Computed values

GGA-PBE run on ZrTaMo (space group Cmmm, no. 65), superlattice, 1/1 stacking finished: density = 10.82 g/cm³, mean distance to the nearest neighbour = 2.720 Å, lattice constant a = 4.946 Å, lattice constant b = 13.85 Å, lattice constant c = 3.297 Å, mean distance from Ta to its 14 nearest neighbours = 3.132 Å
HSE06+D3(BJ)-ATM run on hafnium diselenide, isolated sheet, bilayer, one layer rotated by 180°, Se directly above Se finished: calculated band gap = 1.04 eV
DFT-LDA run on niobium disulfide, isolated sheet, 180°-twisted bilayer with S in the hollow position finished: work function = 6.35 eV
DFT-LDA run on TaVNb₂C₂N₂ (space group Pm, no. 6), superlattice, 2/2 stacking finished: density of states within about 0.4 eV of the Fermi level = 0.556 states/eV per atom
MS2 run on Cs₂Sn₂IBr₄Cl (space group P4/mmm, no. 123), superlattice, 1/1 stacking (remark: doubtful: it includes the strain energy of another functional's geometry) finished: formation energy = -1.31 eV/atom
DFT-LDA run on Ti₂Ni₂SiGe (space group R3m, no. 160), superlattice, 1/1 stacking finished: formation energy = -0.81 eV/atom
PET-OMat-S (machine-learned potential) run on Ta4MoWCo2 (space group P4/mmm), 1 + 1 superlattice finished: shear modulus (Hill average) = 87.37 GPa, Young's modulus (Hill average) = 229.2 GPa
r2SCAN+rVV10 run on indium monoselenide, isolated sheet, bilayer, one layer rotated by 180°, Se directly above Se finished: electron affinity = 4.38 eV
MACE-MPA-0 (machine-learned potential) run on NaLiTaNbO₆ (space group R3, no. 146), superlattice, 1/1 stacking finished: elastic constant C44 = 47.61 GPa, highest zone-centre vibration of the computed cell = 896.0 cm⁻¹, Poisson's ratio (Hill average) = 0.259, longitudinal speed of sound in a polycrystal = 5.561 km/s, transverse speed of sound in a polycrystal = 3.173 km/s, elastic Debye temperature = 460.8 K
PET-OMAD-S+D3(BJ) (machine-learned potential) run on CsCaCl3 (space group P63/mmc) finished: formation energy = -2.42 eV/atom
DFT-LDA run on Pb₃CdTe₄ (space group C2/m, no. 12) finished: volume = 30.7 Å³/atom
GGA-PBE run on alpha-zirconium finished: density of states within about 0.4 eV of the Fermi level = 1.078 states/eV per atom
PBE+D3(BJ) run on ZrSnSe₂S₂ (space group Pm, no. 6), superlattice, 1/1 stacking finished: volume = 24.0 Å³/atom
MS2 run on body-centered cubic tungsten finished: density of states within about 0.4 eV of the Fermi level = 0.464 states/eV per atom
GGA-PBEsol run on matlockite-type BaFBr (space group P4/nmm) finished: formation energy = -3.23 eV/atom
GGA-PBEsol run on AgNi₂In (space group P4/mmm, no. 123) finished: density of states within about 0.4 eV of the Fermi level = 0.538 states/eV per atom